[rev-vdW-DF2] C2 adsorbed on the Ru(0001) surface precovered with 3.9 × 10^14 CN/cm², periodic surface cell of 1.02 square nanometres: minimum bond length from adsorbed-species carbon to surface ruthenium = 2.04 Å, intra-adsorbate C–C bond length = 1.37 Å
[DD-RSH-CAM] monoclinic ZrO2 [P21/c], interstitial Cr (remark: a lower state may be missing; this method missed its lab check on levels): E_ZPL (electron capture, initial charge +3) = 3.47 eV, lattice relaxation energy for electron capture by the +3 charge state = 1.69 eV, ⟨ħω⟩ (e⁻ capture, initial q = +3) = 58 meV, HR factor S, lower limit (e⁻ capture, charge state +3) = 29.2, classical barrier for electron capture by multiphonon emission at a center of charge +3 = 0.47 eV, Eem (radiative e⁻ capture, initial charge +3) = 1.78 eV
[RPBE//rev-vdW-DF2] CH2CCH2* + O* -> CH2CCH* + OH* on Ir (211): barrier height from the separately adsorbed reactants = 1.68 eV
[rev-vdW-DF2] OH adsorbed on the Mo/N-terminated (001) surface of β-Mo2N: minimum bond length from adsorbed-species oxygen to surface molybdenum = 2.16 Å, internal O-H bond length of the adsorbate = 0.98 Å
[HSE06 ΔSCF on r2SCAN+rVV10 geometries] β-Si3N4 (0001) with surface densities of 6.0 nm⁻² for NH2 and 6.0 nm⁻² for NH, B atom (bonded to 3 Cl, and to N of the surface) of intact adsorbed BCl3, coverage = 0.67/nm2 (remark: not checked against measurements): shift in B 1s core ionisation energy relative to boron attached to 3 Cl in BCl3 gas = -3.52 eV
[one-shot HSE06 on r2SCAN+rVV10 orbitals and geometries] t-Hf0.5Zr0.5O2 (101) slab in vacuum (P42/nmc, 6 cation layers), indexed on a 3.6 × 3.6 × 5.2 Å cell, Hf and Zr in alternate planes, bare, doped with 1 Si for Hf per 45 Å² cell, dopants in the middle layers (remark: not checked against measurements; the k-mesh can miss a band edge): ionisation energy on the higher-vacuum-level side = 7.93 eV, IP (surface with the lower vacuum level) = 7.83 eV, electron affinity (E_vac − EC), higher-E_vac face = 2.59 eV, EEA on the low-vacuum-level side of the slab = 2.49 eV, theoretical electronic band gap (counting any surface states) = 5.34 eV
[a collision-limit estimate on ωB97M-V//PBE0-D3(BJ)] gas-phase reaction SiH3(GeH3) → SiH3 + GeH3 (remark: not checked against measurements): log10 of an upper bound on the high-pressure rate constant in s⁻¹ at 200 °C = -15.5, log10 of an upper bound on the high-pressure rate constant in s⁻¹ at 300 °C = -9.7, log10 of an upper bound on the high-pressure rate constant in s⁻¹ at 400 °C = -5.7
[rev-vdW-DF2] the reaction Al(N(CH3)2)3* + IrF6* → Al(N(CH3)2)3F* + IrF5* on Al/Ir-terminated IrAl(110) (remark: this method missed its lab check; the surface itself rearranges; only an estimate, as no saddle converged; the top lies below the separated reactants or products): barrier height from the separately adsorbed reactants = -0.17 eV
[ωB97M-V//ωB97X-D3(BJ)] intermediate of the gas-phase ligand exchange Cu(iPr-amd) + BH3 → CuH + BH2N(C(CH3)(NCH(CH3)2))(CH(CH3)2), singlet, with both the old and the new bonds; iPr-amd: N,N'-diisopropylacetamidinate (remark: not checked against measurements): relative enthalpy at 298 K (vs. separated reactants) = -252.9 kJ/mol
[r2SCAN+rVV10] Si(111) with one H on each top Si atom, etch step (*Si)GeBr3 + Br(g) → *Si• + GeBr4(g) (Br• breaking the last Ge-Si back bond, from the Ge side), in-plane supercell area: 1.15 nm2 (remark: this method missed its lab check on barriers; a barrierless path may exist; semilocal DFT tends to lower or remove radicals' barriers; the saddle covers only a later part of the step): activation energy from the adsorbed state = 0.26 eV, overall activation energy with desorption included, taken as the largest climb from any state to a later one = 0.37 eV
[rev-vdW-DF2] the reaction HCO* → CO* + H* on W(110) (remark: this method missed its lab check): forward barrier Ea,fwd, referenced to the adsorbed reactant = 0.92 eV
[LDA] polar orthorhombic (Pca21) HfO2 with Be on 6.25% of the cation sites and compensating vacancies on 3.12% of the O sites, stress-free, one quasi-random Hf30Be2O62 cell: average clamped static dielectric constant = 21.1, static k value along the long a-axis at fixed strain = 18.5, b-axis static k value at fixed strain = 22.6, static dielectric tensor component ε33 at fixed strain, with 3 along the polar axis c = 22.3